Crystal & Symmetry & Case & Theory & Remark & Result \\
\hline
Pb3CGe2 & F222 & - & PBEsol+D3 & - & D(E) averaged from about 0.4 eV below to about 0.4 eV above EF 0.270 states/eV per atom \\
TaNbC2 & C2/m & - & PBEsol & - & D(E) averaged from about 0.4 eV below to about 0.4 eV above EF 0.341 states/eV per atom; Voigt–Reuss–Hill shear modulus 223.9 GPa; Young's modulus E in the Hill approximation 548.5 GPa; isotropic Poisson ratio (VRH) 0.225 \\
In4BAs2Sb3 & Cm & V_Sb^0 (next to 4 In), simulation box of 30 atoms & r2SCAN & - & D(E) averaged from about 0.4 eV below to about 0.4 eV above EF 0.187 states/eV per atom \\
Ti2GaAl & Pmmm & Ta_Ti, 25% Ta doping, +1% biaxial strain in the (001) plane ({100} in the parent tetragonal cell) & PBE & - & D(E) averaged from about 0.4 eV below to about 0.4 eV above EF 0.706 states/eV per atom \\
TaSi4C5 & P3m1 & As_C (site 3 of 5), 1 out of 20 & GFN1-xTB (tight binding) & - & D(E) averaged from about 0.4 eV below to about 0.4 eV above EF 0.234 states/eV per atom \\
CuAuIn2 & Cmmm & - & PBEsol & - & D(E) averaged from about 0.4 eV below to about 0.4 eV above EF 0.356 states/eV per atom \\
Nb2CrMnP2 & Pmn21 & - & PBEsol & - & D(E) averaged from about 0.4 eV below to about 0.4 eV above EF 0.742 states/eV per atom; degree of spin polarisation around EF -16.26 %; maximum local spin moment 1.554 Bohr magnetons \\
ZrNbC2 & R-3m & - & PW91 & - & D(E) averaged from about 0.4 eV below to about 0.4 eV above EF 0.316 states/eV per atom \\
Lu2IrAgBi2 & R3m & Pt substituting for Ag, 1 in 4 & PBEsol & - & D(E) averaged from about 0.4 eV below to about 0.4 eV above EF 0.181 states/eV per atom \\
Zr5CN4 & C2/m & - & r2SCAN & - & D(E) averaged from about 0.4 eV below to about 0.4 eV above EF 0.284 states/eV per atom \\
HfPdAl & F-43m & - & WC & doubtful & D(E) averaged from about 0.4 eV below to about 0.4 eV above EF 1.124 states/eV per atom \\
NaCl-type hafnium carbide & - & P_C, 1 out of 16 & r2SCAN & - & D(E) averaged from about 0.4 eV below to about 0.4 eV above EF 0.130 states/eV per atom \\